Rb2Pt2Cd (R-3m); r2SCAN+rVV10; nearest neighbours (Pt–Cd) 2.70 Å; nearest neighbours (Rb–Pt) 3.08 Å
CaPbCdBr6 (P-31c); r2SCAN+rVV10; nearest neighbours (Cd–Br) 2.77 Å; nearest neighbours (Ca–Br) 2.88 Å; nearest neighbours (Pb–Br) 3.03 Å
Ga1 La3 Ni1 S7 (#173); r²SCAN; nearest neighbours (Ga–S) 2.24 Å; nearest neighbours (Ni–S) 2.46 Å; nearest neighbours (La–S) 2.89 Å
Er2 Na3 O6 Tm1 (#12); r²SCAN; nearest neighbours (Tm–O) 2.24 Å; nearest neighbours (Er–O) 2.26 Å; nearest neighbours (Na–O) 2.49 Å
Y4CoB14 (P4/mnc); r²SCAN; nearest neighbours (B–B) 1.68 Å; nearest neighbours (Co–B) 2.15 Å; nearest neighbours (Y–B) 2.65 Å
Ca1 Mg1 P2 Se6 (#146); r2SCAN+rVV10; nearest neighbours (P–Se) 2.20 Å; nearest neighbours (Mg–Se) 2.74 Å; nearest neighbours (Ca–Se) 2.95 Å
O2 Rb2 (#71); r²SCAN; nearest neighbours (O–O) 1.51 Å; nearest neighbours (Rb–O) 2.81 Å
Co1 Rb1 Se3 Zr1 (#11); r2SCAN+rVV10; nearest neighbours (Co–Se) 2.41 Å; nearest neighbours (Zr–Se) 2.64 Å; nearest neighbours (Rb–Se) 3.35 Å
YbMnF7 (P21); r2SCAN+U; nearest neighbours (Mn–F) 1.79 Å; nearest neighbours (Yb–F) 2.11 Å
C12H12MnN10O2S2 (#14); r2SCAN+rVV10; nearest neighbours (O–H) 0.98 Å; nearest neighbours (C–H) 1.08 Å; nearest neighbours (C–N) 1.18 Å; nearest neighbours (C–S) 1.62 Å; nearest neighbours (Mn–N) 2.16 Å
Cu4 Hf1 Mn1 (#216); r²SCAN; nearest neighbours (Cu–Cu) 2.43 Å; nearest neighbours (Hf–Cu) 2.86 Å; nearest neighbours (Mn–Cu) 2.86 Å
Sc2 Sn3 Zn6 (#189); r²SCAN; nearest neighbours (Zn–Zn) 2.51 Å; nearest neighbours (Zn–Sn) 2.62 Å; nearest neighbours (Sc–Sn) 3.11 Å
Bi1 Ca5 Pd2 (#140); r²SCAN; nearest neighbours (Pd–Pd) 2.77 Å; nearest neighbours (Ca–Pd) 3.04 Å; nearest neighbours (Ca–Bi) 3.39 Å
CsTl2InF6 (R-3m); r²SCAN; nearest neighbours (In–F) 2.09 Å; nearest neighbours (Tl–F) 2.64 Å; nearest neighbours (Cs–F) 2.97 Å
TlPbCu2F8 (I-4); r²SCAN; nearest neighbours (Cu–F) 1.94 Å; nearest neighbours (Tl–F) 2.29 Å; nearest neighbours (Pb–F) 2.47 Å
Ba1 Cl8 Cr1 Sn2 (#2); r2SCAN+U+rVV10; nearest neighbours (Cr–Cl) 2.41 Å; nearest neighbours (Sn–Cl) 2.56 Å; nearest neighbours (Ba–Cl) 2.99 Å
Au1 Ga4 Pd1 (#141); r²SCAN; nearest neighbours (Pd–Ga) 2.56 Å; nearest neighbours (Au–Ga) 2.64 Å
TbTiGe (I4/mmm); r²SCAN; nearest neighbours (Ti–Ge) 2.77 Å; nearest neighbours (Tb–Ge) 2.98 Å
C2 Te1 Y4 (#63); r²SCAN; nearest neighbours (Y–C) 2.47 Å; nearest neighbours (Y–Te) 3.04 Å
Ge1 La1 Li1 O4 (#60); r²SCAN; nearest neighbours (Ge–O) 1.75 Å; nearest neighbours (Li–O) 2.01 Å; nearest neighbours (La–O) 2.41 Å
CrRh2Zn (Fm-3m); r²SCAN; nearest neighbours (Cr–Rh) 2.59 Å; nearest neighbours (Rh–Zn) 2.59 Å
As1 Au1 O4 (#9); r2SCAN+rVV10; nearest neighbours (As–O) 1.68 Å; nearest neighbours (Au–O) 1.99 Å
La6 N1 P2 Te3 (#12); r2SCAN+rVV10; nearest neighbours (La–N) 2.73 Å; nearest neighbours (La–P) 2.95 Å; nearest neighbours (La–Te) 3.22 Å
Al1 Ga4 In1 (#12); r²SCAN; nearest neighbours (Ga–Ga) 2.59 Å; nearest neighbours (Ga–Al) 2.70 Å; nearest neighbours (In–Ga) 2.96 Å